Q: What does evGW@r2SCAN give for orthorhombic ordered Na2CuP0.5Sb0.5 [Amm2]?
A: The calculated band gap is 0.99 eV.

Q: What does SCAN give for BaSrAu2S2Br2 [P4mm]?
A: The calculated band gap is 0.00 eV.

Q: What does HSE03 give for monoclinic SnNi6Sr2 [C2/m] (uniaxial strain ε = -0.5% along [100])?
A: The calculated band gap is 0.00 eV.

Task: estimate the hybrid DFT (HSE06) result for rhombohedral BiScS3 [R3c] (biaxial ε∥ = +1%, (0001) plane).
Answer: calculated band gap 2.54 eV

Q: What does r2SCAN0 give for wurtzite MgTe [P63mc]?
A: The calculated band gap is 4.41 eV.
In experiments on it, the band gap is 3.49 eV (β, wurtzite, direct).

Q: What does DFT (r2SCAN) give for NiAs-type ScTe [P63/mmc] (under +2.25% shear between [1-100] and [11-20])?
A: The calculated band gap is 0.00 eV.

Q: What does HSE06+D3 give for C13H9BrN2O2S [P21/c]?
A: The calculated band gap is 2.77 eV.

Q: What does HISS give for trigonal Ni3Pd3Co4 [P3m1] (uniaxial strain ε = -2% along [11-20])?
A: The calculated band gap is 0.00 eV.

Task: estimate the hybrid DFT (HSE06) result for rhombohedral TiMnF6 [R-3].
Answer: calculated band gap 3.98 eV

Task: estimate the PBEsol+DMFT result for tetragonal Ni3Fe5 [I4/mmm].
Answer: calculated band gap 0.00 eV

Task: estimate the hybrid DFT (HSE06) result for tetragonal LaTeSe2O [P4/nmm].
Answer: calculated band gap 0.00 eV

Q: What does r2SCAN+D3(BJ) give for monoclinic InSe [C2/m]?
A: The calculated band gap is 1.35 eV.
Measurements on InSe (phase not stated) find a band gap of 1.27 eV (single crystal, n-type, long-wavelength photoresponse cut-off, photocurrent spectrum cut-off).

Q: What does hybrid DFT (HSE06) give for monoclinic Al3InBAs5 [Cm]?
A: The calculated band gap is 1.39 eV.

Task: estimate the GW (G0W0 from PBE) result for hexagonal TiS [P-6m2] (under 8 GPa).
Answer: calculated band gap 0.00 eV

Task: estimate the DFT (r2SCAN) result for monoclinic ordered AgInTe1.5S0.5 [C2].
Answer: calculated band gap 0.56 eV

Task: estimate the r2SCAN0 result for monoclinic MgGeP2 [Cm].
Answer: calculated band gap 0.49 eV
In experiments on MgGeP2 (sphalerite, F-43m), the band gap is 2.0 eV.